## MoS2, recoiling S atom, 2H polytype, bonded to 3 Mo, 150-atom cell at 0 K, at r2SCAN+rVV10's lattice, kicked along [-0.18 -0.82 1 0.12], 50° from pointing at a bonded neighbour, on a line that passes 0.8 Å from the Mo atom 3.9 Å ahead, one trajectory after a recoil of 24.8 eV
RPBE on r2SCAN geometries results
remark: not checked against measurements
maximum potential energy along the trajectory relative to the perfect crystal: 19.76 eV

## a single In adatom on bare α-quartz SiO2(0001), closed by siloxane bridges
PBEsol results
remark: the same calculation in r2SCAN+rVV10 missed its lab check on metal adatoms
energy of adsorption from the free atom (negative for stable adsorption): -0.147 eV

## H-covered Ge(111), reaction GeH4(g) + H* → GeH3* + H2(g) (exchange with a surface group; the molecule's Ge atom gives one of its own H atoms to the leaving group, and takes the surface's) at a surface Ge atom, 1.25 nm² cell
transition-state theory on ωB97M-V//r2SCAN+rVV10 with a CCSD(T) cluster correction results
remark: not checked against measurements
log10 of the reaction rate per free site in s⁻¹ from the gas at 1 Torr and 300 °C: -12.9
log10 of the reaction rate per free site in s⁻¹ from the gas at 1 Torr and 400 °C: -10.2
log10 of the reaction rate per free site in s⁻¹ from the gas at 1 Torr and 500 °C: -8.1

## a-In-Ga-O (cation ratio In:Ga = 3:1), O atom (neighbours In at 2.10 Å (which has 5 O), In at 2.13 Å (4 O), In at 2.19 Å (6 O), In at 2.27 Å (7 O); 2.68 Å from the defect) at an O vacancy holding one H (charge +1; as H on metal; the missing O was bonded to 4 In; nearest metals In at 1.9 Å, In at 2.3 Å, In at 2.6 Å, In at 2.8 Å and In at 3.3 Å)
r2SCAN results
remark: such values missed their lab check; a learned potential made the glass
¹⁷O quadrupole coupling C_Q (eQV_zz/h): 0.93 MHz
ηQ: 0.67

## a-In-Ga-O (cation ratio In:Ga = 1:2), O atom (bonded to 2 In and 2 Ga; 3.82 Å from the defect) at an O vacancy holding one H (charge -1; as H on metal; the missing O was bonded to 3 In and 1 Ga; nearest metals Ga at 1.8 Å, In at 2.2 Å, In at 2.4 Å, In at 2.7 Å and Ga at 2.8 Å)
r2SCAN results
remark: not checked against measurements; a learned potential made the glass; metals trap two of the electrons, and in HSE06 such forms are almost never as stable as charge +1; includes a lasting rearrangement of the glass; without the cell's charged background, about 0.2 eV higher per unit of positive charge; with the core hole its sign may differ
initial-state oxygen 1s core-electron binding energy minus its mean value in the film without defects: 0.55 eV
initial-state ΔBE(O 1s) vs. the same atom without the defect: 0.08 eV

## zinc-blende ZnS, Cl(S)-V(Zn) pair, charge -1, atom: Cl with 3 Zn at 2.44 Å, part of the defect
r2SCAN results
QTAIM atomic charge of Cl in the ground state: -0.62 e

## gas-phase protolysis MgCp2 + HCl → MgCpCl + CpH
PW6B95-D3(BJ)//ωB97X-D3(BJ) results
remark: the same calculation in ωB97M-V missed its lab check on activation energies; a lower saddle may exist
Δ‡H at 298 K (singlet PES, referenced to separated reactants): 17.9 kJ/mol

## Si(111) with an on-top H monolayer (one per top Si) plus an additional 1.7 HF per nm², recoil ejection of Si from the surface, kick along the outward normal to the Si atom and not to its ligands, which has 1 Si-Si, 2 Si-F and 1 Si-H bonds to the surface or its ligands and lies 0.65 Å below the highest atom, 1.15 nm² cell at 0 K
r2SCAN results
remark: this method missed its lab check on differences between elements' cohesive energies
frozen-geometry removal energy E_rem of neutral Si: 15.32 eV

## clean GaP(110), etch step *Ga + *PH2 + HBr(g) → *Ga-Br + PH3(g) (HBr turning PH2 into PH3; once the site has reacted with 2 HBr), A = 1.25 nm² per surface cell
ωB97M-V//r2SCAN+rVV10 results
remark: not checked against measurements; a better way to the gas may need less; a higher saddle may lie on the way; the saddle covers only a later part of the step
overall activation energy with desorption included, taken as the largest climb from any state to a later one: 1.01 eV

## In-Ga-Zn oxide (amorphous, 3:1:1 metal atomic ratio), O atom (bonded to 4 In; 3.93 Å from the defect) at an O vacancy with one H 2.8 Å away (charge -1; as H on metal; the missing O was bonded to 3 In; the metals nearest to the vacant site are In at 1.6 Å, In at 1.8 Å, In at 2.3 Å, In at 3.2 Å and Ga at 3.6 Å)
LAK on r2SCAN geometries results
remark: such values missed their lab check; a learned potential made the glass; it may ionize in a larger cell; metals trap two of the electrons, and in HSE06 such forms are almost never as stable as charge +1
¹⁷O quadrupole coupling C_Q (eQV_zz/h): 2.61 MHz

## Si-Si back-bond oxidation of corner SiF-Si on an H-saturated Si10 cluster mimicking a (111) silicon face, by ClO⁻ anions in water, reactants plus 3 explicit H2O, etchant conc. 1 M, multistep oxidative route
LC-ωPBE-D3(BJ)/SMD//B3LYP-D4 results
remark: this method missed its lab check; the vibrations don't confirm a saddle
Gibbs free energy of the first transition state (Si-O bond formation) relative to the separated reactants at 25 °C: 44.9 kJ/mol

## an extra B atom in amorphous WN, in one cell, at the most stable site, with nearby atoms N 1.45, N 1.47, N 1.48, W 2.50, W 2.69, W 2.82, W 2.92 Å away, without zero-point energy
r2SCAN results
remark: not checked against measurements; a most stable site has a host atom moved to another place, and a lower one may have been missed; a learned potential made the glass
per-atom solution energy at the ground-state site, relative to α-rhombohedral boron: -1.44 eV

## In-Ga-Zn oxide (amorphous, 3:1:2 metal atomic ratio), O atom (bonded to 2 In, 1 Ga and 1 Zn; 3.23 Å from the defect) at an O vacancy holding one H (charge -1; as H on metal; the missing O was bonded to 3 In; nearest metals In at 1.9 Å, In at 2.2 Å, In at 2.2 Å, Zn at 3.5 Å and Zn at 3.5 Å)
HSE06 on r2SCAN geometries results
remark: such values missed their lab check; a learned potential made the glass; it may ionize in a larger cell; metals trap two of the electrons, and in HSE06 such forms are almost never as stable as charge +1; includes a lasting rearrangement of the glass
¹⁷O quadrupole coupling C_Q (eQV_zz/h): -2.37 MHz

## acetic acid adsorbed on bare 4H-SiC(11-20), coverage 0.93 per nm², reacted: split into C2H3O2 (on C and Si) and H (on C), 1 O-H bond opened
HSE06-D3//r2SCAN+rVV10 results
remark: the same calculation in r2SCAN+rVV10 missed its lab check; other products may be lower
adsorption energy of the reacted state relative to the gas-phase molecule (negative if exothermic): -5.28 eV

## a-Ga-Zn-O (cation ratio Ga:Zn = 2:1), H atom (neighbours Ga at 1.59 Å (which has 3 O), Zn at 1.92 Å (3 O); nearest O at 2.46 and 2.69 Å) at an O vacancy holding one H (charge +1; as H on metal; the missing O was bonded to 2 Ga and 1 Zn; nearest metals Ga at 1.9 Å, Zn at 2.0 Å, Ga at 2.5 Å, Ga at 2.5 Å and Zn at 3.5 Å)
LAK on r2SCAN geometries results
remark: such values missed their lab check, which had only other elements; a learned potential made the glass; includes a lasting rearrangement of the glass
²H quadrupole coupling C_Q (eQV_zz/h): 0.074 MHz
ηQ: 0.21

## N at the O site near the Al0.25Ga0.75N(0001) interface with Al2O3 on top, 2.8 Å into amorphous Al2O3 from interface 1 (Ga face, (0001), of Al0.25Ga0.75N), site bonded to 4 Al
HSE06 results
remark: one site in one model; this method missed its lab check
a_iso (14N, atom with the most spin, q = +2): 37.8 MHz

## AbbA–CaaC–AbbA–BaaB-stacked 4L GaSe, stacking order: bottom → top, anions: uppercase
LDA results
remark: not checked against measurements
in-plane lattice constant held at the single-layer value: 3.706 angstrom
ΔV (top vacuum − bottom vacuum): -0.3 mV
out-of-plane polarization P_2D (positive upward): -0.003 pC/m

## gallium nitride (GaN) (No. 186), N primary knock-on atom (PKA), 192-atom wurtzite supercell at 0 K, primary knock-on atom bound to 4 Ga, impulse approx. 3° from [10-10] and 59° from aiming at a bonded neighbour, launch line offset 0.5 Å from the Ga atom 3.7 Å ahead
r2SCAN molecular dynamics results
maximum kinetic energy of any atom other than the PKA at a recoil energy of 11.9 eV: 1.8 eV
maximum kinetic energy of any atom other than the PKA at a recoil energy of 14.3 eV: 2.0 eV
maximum kinetic energy of any atom other than the PKA at a recoil energy of 17.2 eV: 2.2 eV
maximum kinetic energy of any atom other than the PKA at a recoil energy of 18.8 eV: 4.6 eV
maximum kinetic energy of any atom other than the PKA at a recoil energy of 20.6 eV: 2.4 eV

## In-Ga-Zn oxide (amorphous, 3:2:1 metal atomic ratio), O atom (bonded to 2 In and 2 Ga; 3.05 Å from the defect) at an O vacancy (charge 0; the missing O was bonded to 1 In, 2 Ga and 1 Zn; nearest metals In at 1.6 Å, Ga at 1.6 Å, Ga at 2.7 Å, Zn at 3.1 Å and Ga at 3.2 Å)
LAK on r2SCAN geometries results
remark: such values missed their lab check; a learned potential made the glass; the structure isn't a minimum in HSE06
¹⁷O quadrupole coupling C_Q (eQV_zz/h): 2.70 MHz

## the product complex of the gas-phase ligand exchange RhF6 + SiH3N(CH3)2 → Rh(N(CH3)2)F5 + SiH3F, quartet
PW6B95-D3(BJ)//ωB97X-D3(BJ) results
remark: not checked against measurements
enthalpy relative to the separated reactants at 298 K: -364.1 kJ/mol

## reaction Rh(MeCp)(chd)* → Rh(MeCp)* + chd* on Rh(111) precovered with 1.3 (MeCp) per nm², 1.57 nm² cell, chd: 1,3-cyclohexadiene
optB88-vdW//rev-vdW-DF2 results
remark: the same calculation in rev-vdW-DF2 missed its lab check on clean surfaces' barriers; the barrier may be too high, as the path starts above the reactants' lowest state; the saddle is mainly another motion than the bond's breaking; the clean surface's value is doubtful
transition-state energy relative to that on the clean surface, both referenced to the gas phase: 0.68 eV

## short-circuited capacitor of (100)-oriented tetragonal Hf0.5Zr0.5O2 (space group P42/nmc) with (110)-oriented rhodium electrodes, 8 cation planes thick, ordered alloy, clamped to the polar phase's lattice, pseudocubic indices, fourfold axis in the plane along the polar phase's long axis, fcc Rh strained to fit the film, abrupt single-domain model
LDA on r2SCAN+rVV10 geometries results
remark: not checked against measurements; the film didn't stay uniform, so its phase and any polarization are only the starting ones
energy relative to the same capacitor with the film in the polar phase: 70 meV per formula unit

## *CH3CHCH2 → *CH2CHCH2 + *H on Ni2Al3(10-11) (Al-terminated)
harmonic transition-state theory on r2SCAN+rVV10//rev-vdW-DF2 results
remark: the same calculation in rev-vdW-DF2 missed its lab check on barriers
log₁₀ of the forward rate constant kf (s⁻¹) at 200 °C: 2.8
log₁₀ of the forward rate constant kf (s⁻¹) at 300 °C: 4.6
log₁₀ of the forward rate constant kf (s⁻¹) at 400 °C: 5.8
log10 of the reverse rate coefficient in s⁻¹ per surface site at 300 °C, for unit coverages of the reacting species: 3.2
log10 of the reactive sticking probability at 300 °C: 0.0

## gas-phase protolysis NbCp(CO)4 + HCOOH → Nb(HCOO)(CO)4 + CpH
transition-state theory with Eckart tunneling on PBE0-D3(BJ)//ωB97X-D3(BJ) results
remark: the same calculation in ωB97M-V missed its lab check on rates
log10 k at 100 °C (high-pressure limit, k in cm³ molecule⁻¹ s⁻¹): -34.6
log10 k at 200 °C (high-pressure limit, k in cm³ molecule⁻¹ s⁻¹): -30.6
log10 k at 300 °C (high-pressure limit, k in cm³ molecule⁻¹ s⁻¹): -27.9
log10 k at 400 °C (high-pressure limit, k in cm³ molecule⁻¹ s⁻¹): -25.9

## zinc–oxygen bond breaking in Zn(OH)(H2O)2–OSn(OH)3 on reaction with HCl in water (cluster model of an oxide of indium, gallium, zinc or tin, for example IGZO or ITO), reactants plus 3 explicit H2O, preformed etchant complex conc. 1 M, incoming group attaches to the metal first
LC-ωPBE-D3(BJ)/SMD//B3LYP-D4 results
remark: this method missed its lab check; the change with temperature is unreliable; the metal has fewer neighbors than in many solids, so may react far more easily than its film; the metal may hold too few waters; ωB97M-V's barriers on metals are below measured ones; forms with a further bridge, which can be much lower, were left out
log10(k_Eyring/s⁻¹) per bond at 80 °C with 1 mol/L pre-associated etchant: 8.0

## diamond (carbon), Sn(C)-H(i) pair, net spin moment: 1 μB for charge 0, 0 μB for charge -1
HSE06 results
remark: the pair isn't bound at some charges
(0/-) defect level above the top of the valence band: 3.77 eV
(0/-) defect level below the bottom of the conduction band: 1.52 eV

## vacancy-compensated Y-doped Pca2₁ HfO2, Y on 12.5% of cation sites and vacancies on 3.12% of O sites, (001) thin film under -2% biaxial strain, one quasirandom Hf28Y4O62 supercell
r2SCAN+rVV10 results
mean Born dynamical charge of Y: 3.95 e
mean Born dynamical charge of Hf: 5.14 e
mean Born dynamical charge of O: -2.57 e

## hydroxylated monoclinic ZrO2(-111), with 4.5 bridging OH per nm², S atom (bonded to H and C, and to Zr of the surface; donating an H bond to O) of intact adsorbed BuSH, coverage 0.75 per nm²
r2SCAN on r2SCAN+rVV10 geometries results
remark: at best metastable, as a reacted form is lower; a bond of the surface opens
Q_Bader of S (ground state): -0.30 e
Bader charge on S in the core-hole state, including the charge of the hole: -0.19 e
Bader electron gain ΔN of the adsorbate in response to core ionization (overestimates the transferred charge): 0.23

## the gas-phase protolysis SiI3CH3 + HI → SiI4 + CH4
PW6B95-D3(BJ)//ωB97X-D3(BJ) results
remark: the same calculation in ωB97M-V missed its lab check on activation energies
Δ‡H at 298 K (singlet PES, referenced to separated reactants): 200.8 kJ/mol

## Mg on Ru's site in amorphous Ru50Ti50, mean over sites
RPBE on r2SCAN geometries results
remark: not checked against measurements; a learned potential made the glass; sites were chosen for an easy hop of the host's atom
binding energy with an adjacent ruthenium vacancy, positive when binding is favorable: -0.14 eV

## zircon-type hafnium silicate, Y(Hf)-Y(Hf) pair, charge 0, spin 1, about C2h symmetry, nucleus: O with 1 Si at 1.60 Å and 2 Hf at 2.13 to 2.29 Å, 2.67 Å from the atom with the most spin, mean of 4 alike
PBEsol on HSE06 geometries results
remark: the sign means little, as η is near 1
CQ(¹⁷O): 1.88 MHz

## the reactant complex of the gas-phase oxygen transfer Mo(CH2CHCHCH2)2 + N2O → MoO(CH2CHCHCH2)2 + N2, triplet
PW6B95-D3(BJ)//ωB97X-D3(BJ) results
remark: not checked against measurements
enthalpy relative to the separated reactants at 298 K: -27.3 kJ/mol